Calculations on the calcium zinc antimonide CaZnSb$_2$ (Pnma) with r2SCAN+rVV10 yield a σ$_{abs}$/V for a small spherical nanoparticle in water at λ = 400–700 nm of 8.5 μm²/μm³ and a σ$_{abs}$/V for a small spherical nanoparticle in water at λ = 700–1350 nm of 5.1 μm²/μm³.
With DFT-r2SCAN, we obtain for CoCu (R-3m) a σ$_{abs}$/V for a small spherical nanoparticle in water at λ = 400–700 nm of 18 μm²/μm³ and a σ$_{abs}$/V for a small spherical nanoparticle in water at λ = 700–1350 nm of 3.6 μm²/μm³.
With DFT-r2SCAN, we obtain for intermetallic Rh$_5$Ir$_2$Pt (I4/mmm) a σ$_{abs}$/V for a small spherical nanoparticle in water at λ = 400–700 nm of 6.7 μm²/μm³ and a σ$_{abs}$/V for a small spherical nanoparticle in water at λ = 700–1350 nm of 1.5 μm²/μm³.
Calculations on intermetallic Ir$_2$CuGa$_2$ (P4/mbm) with DFT-r2SCAN yield a σ$_{abs}$/V for a small spherical nanoparticle in water at λ = 400–700 nm of 18 μm²/μm³ and a σ$_{abs}$/V for a small spherical nanoparticle in water at λ = 700–1350 nm of 5.4 μm²/μm³.
Calculations on intermetallic V$_2$Mo (C2/m) with DFT-r2SCAN yield a σ$_{abs}$/V for a small spherical nanoparticle in water at λ = 400–700 nm of 10 μm²/μm³ and a σ$_{abs}$/V for a small spherical nanoparticle in water at λ = 700–1350 nm of 4.2 μm²/μm³.
Calculations on intermetallic La$_2$Pd$_4$InGa (P-3m1) with DFT-r2SCAN yield a σ$_{abs}$/V for a small spherical nanoparticle in water at λ = 400–700 nm of 24 μm²/μm³ and a σ$_{abs}$/V for a small spherical nanoparticle in water at λ = 700–1350 nm of 6.0 μm²/μm³.
With DFT-r2SCAN, we obtain for the cobalt nickel zinc nitride CoNi$_2$ZnN (P4/mmm) a σ$_{abs}$/V for a small spherical nanoparticle in water at λ = 400–700 nm of 16 μm²/μm³ and a σ$_{abs}$/V for a small spherical nanoparticle in water at λ = 700–1350 nm of 6.4 μm²/μm³.
Calculations on the yttrium gallium silicide YGaSi (I4$_1$md) with DFT-r2SCAN yield a σ$_{abs}$/V for a small spherical nanoparticle in water at λ = 400–700 nm of 16 μm²/μm³ and a σ$_{abs}$/V for a small spherical nanoparticle in water at λ = 700–1350 nm of 4.9 μm²/μm³.
With DFT-r2SCAN, we obtain for intermetallic YSc$_2$Pd$_2$ (P4/mbm) a σ$_{abs}$/V for a small spherical nanoparticle in water at λ = 400–700 nm of 23 μm²/μm³ and a σ$_{abs}$/V for a small spherical nanoparticle in water at λ = 700–1350 nm of 5.6 μm²/μm³.
Calculations on the calcium palladium phosphide CaPd$_2$P (Pnma) with DFT-r2SCAN yield a σ$_{abs}$/V for a small spherical nanoparticle in water at λ = 400–700 nm of 15 μm²/μm³ and a σ$_{abs}$/V for a small spherical nanoparticle in water at λ = 700–1350 nm of 6.7 μm²/μm³.
Calculations on the scandium tin hydride ScSnH (P-6m2) with DFT-r2SCAN yield a σ$_{abs}$/V for a small spherical nanoparticle in water at λ = 400–700 nm of 12 μm²/μm³ and a σ$_{abs}$/V for a small spherical nanoparticle in water at λ = 700–1350 nm of 7.1 μm²/μm³.
Calculations on the scandium rhodium copper silicide ScRhCuSi$_2$ (I-4m2) with DFT-r2SCAN yield a σ$_{abs}$/V for a small spherical nanoparticle in water at λ = 400–700 nm of 21 μm²/μm³ and a σ$_{abs}$/V for a small spherical nanoparticle in water at λ = 700–1350 nm of 6.1 μm²/μm³.
Calculations on intermetallic La$_2$CuSn$_3$ (Fmmm) with DFT-r2SCAN yield a σ$_{abs}$/V for a small spherical nanoparticle in water at λ = 400–700 nm of 15 μm²/μm³ and a σ$_{abs}$/V for a small spherical nanoparticle in water at λ = 700–1350 nm of 4.5 μm²/μm³.
With DFT-r2SCAN, we obtain for ZrMnFeP2 (I-4m2) a σ$_{abs}$/V for a small spherical nanoparticle in water at λ = 400–700 nm of 13 μm²/μm³ and a σ$_{abs}$/V for a small spherical nanoparticle in water at λ = 700–1350 nm of 7.0 μm²/μm³.
With DFT-r2SCAN, we obtain for the magnesium nickel iridium boride MgNi$_2$IrB (P4/mmm) a σ$_{abs}$/V for a small spherical nanoparticle in water at λ = 400–700 nm of 19 μm²/μm³ and a σ$_{abs}$/V for a small spherical nanoparticle in water at λ = 700–1350 nm of 3.8 μm²/μm³.
With DFT-r2SCAN, we obtain for intermetallic Y$_2$Ag$_3$ZnAl$_4$ (P-4m2) a σ$_{abs}$/V for a small spherical nanoparticle in water at λ = 400–700 nm of 20 μm²/μm³ and a σ$_{abs}$/V for a small spherical nanoparticle in water at λ = 700–1350 nm of 6.3 μm²/μm³.
With DFT-r2SCAN, we obtain for the calcium copper iridium oxide CaCu$_3$Ir$_4$O$_{12}$ (Im-3) a σ$_{abs}$/V for a small spherical nanoparticle in water at λ = 400–700 nm of 12 μm²/μm³ and a σ$_{abs}$/V for a small spherical nanoparticle in water at λ = 700–1350 nm of 13 μm²/μm³.
With DFT-r2SCAN, we obtain for intermetallic BaMgAg$_4$Zn$_2$ (R-3m) a σ$_{abs}$/V for a small spherical nanoparticle in water at λ = 400–700 nm of 25 μm²/μm³ and a σ$_{abs}$/V for a small spherical nanoparticle in water at λ = 700–1350 nm of 2.2 μm²/μm³.
Calculations on intermetallic Hf$_2$GaAl$_5$ (Pbam) with DFT-r2SCAN yield a σ$_{abs}$/V for a small spherical nanoparticle in water at λ = 400–700 nm of 16 μm²/μm³ and a σ$_{abs}$/V for a small spherical nanoparticle in water at λ = 700–1350 nm of 4.6 μm²/μm³.
Calculations on intermetallic Nb$_2$VFe$_3$ (P6$_3$/mmc) with DFT-r2SCAN yield a σ$_{abs}$/V for a small spherical nanoparticle in water at λ = 400–700 nm of 11 μm²/μm³ and a σ$_{abs}$/V for a small spherical nanoparticle in water at λ = 700–1350 nm of 3.1 μm²/μm³.
With r2SCAN+rVV10, we obtain for Y4ZnTe3 (Cmmm) a σ$_{abs}$/V for a small spherical nanoparticle in water at λ = 400–700 nm of 19 μm²/μm³ and a σ$_{abs}$/V for a small spherical nanoparticle in water at λ = 700–1350 nm of 11 μm²/μm³.
With DFT-r2SCAN, we obtain for WNiP8 (P-31c) a σ$_{abs}$/V for a small spherical nanoparticle in water at λ = 400–700 nm of 10 μm²/μm³ and a σ$_{abs}$/V for a small spherical nanoparticle in water at λ = 700–1350 nm of 3.1 μm²/μm³.
Calculations on intermetallic LaZn$_7$ (Immm) with DFT-r2SCAN yield a σ$_{abs}$/V for a small spherical nanoparticle in water at λ = 400–700 nm of 16 μm²/μm³ and a σ$_{abs}$/V for a small spherical nanoparticle in water at λ = 700–1350 nm of 4.2 μm²/μm³.
With DFT-r2SCAN, we obtain for intermetallic TaNi$_2$Rh (Amm2) a σ$_{abs}$/V for a small spherical nanoparticle in water at λ = 400–700 nm of 7.9 μm²/μm³ and a σ$_{abs}$/V for a small spherical nanoparticle in water at λ = 700–1350 nm of 2.4 μm²/μm³.
With r2SCAN+rVV10, we obtain for Y4Bi2AsS (P2/m) a σ$_{abs}$/V for a small spherical nanoparticle in water at λ = 400–700 nm of 11 μm²/μm³ and a σ$_{abs}$/V for a small spherical nanoparticle in water at λ = 700–1350 nm of 6.5 μm²/μm³.
With DFT-r2SCAN, we obtain for the niobium arsenide NbAs (Pnma) a σ$_{abs}$/V for a small spherical nanoparticle in water at λ = 400–700 nm of 12 μm²/μm³ and a σ$_{abs}$/V for a small spherical nanoparticle in water at λ = 700–1350 nm of 4.8 μm²/μm³.
Calculations on intermetallic HfTaCo (Fmmm) with DFT-r2SCAN yield a σ$_{abs}$/V for a small spherical nanoparticle in water at λ = 400–700 nm of 13 μm²/μm³ and a σ$_{abs}$/V for a small spherical nanoparticle in water at λ = 700–1350 nm of 3.7 μm²/μm³.
Calculations on intermetallic Pt$_{12}$AuIn$_3$ (P4/mmm) with DFT-r2SCAN yield a σ$_{abs}$/V for a small spherical nanoparticle in water at λ = 400–700 nm of 15 μm²/μm³ and a σ$_{abs}$/V for a small spherical nanoparticle in water at λ = 700–1350 nm of 4.1 μm²/μm³.
With DFT-r2SCAN, we obtain for intermetallic BaAlSn$_3$ (I4mm) a σ$_{abs}$/V for a small spherical nanoparticle in water at λ = 400–700 nm of 11 μm²/μm³ and a σ$_{abs}$/V for a small spherical nanoparticle in water at λ = 700–1350 nm of 4.4 μm²/μm³.
With DFT-r2SCAN, we obtain for BaGe (I41/amd) a σ$_{abs}$/V for a small spherical nanoparticle in water at λ = 400–700 nm of 14 μm²/μm³ and a σ$_{abs}$/V for a small spherical nanoparticle in water at λ = 700–1350 nm of 5.9 μm²/μm³.
Calculations on the lanthanum magnesium iridium arsenide La$_2$MgIr$_3$As$_4$ (P-4m2) with DFT-r2SCAN yield a σ$_{abs}$/V for a small spherical nanoparticle in water at λ = 400–700 nm of 15 μm²/μm³ and a σ$_{abs}$/V for a small spherical nanoparticle in water at λ = 700–1350 nm of 8.6 μm²/μm³.
With DFT-r2SCAN, we obtain for Y2Pt4Al3Si (P-4m2) a σ$_{abs}$/V for a small spherical nanoparticle in water at λ = 400–700 nm of 23 μm²/μm³ and a σ$_{abs}$/V for a small spherical nanoparticle in water at λ = 700–1350 nm of 5.2 μm²/μm³.